the reaction WO* → W* + O* on W(110)
functional: rev-vdW-DF2
W-O distance in the transition state (breaking bond): 2.03 Å
magnitude of the transition state's imaginary frequency (rigid slab): 39 cm-1
net Bader charge on the adsorbate in the transition state: -0.85 e
zero-point correction to the forward barrier: -0.02 eV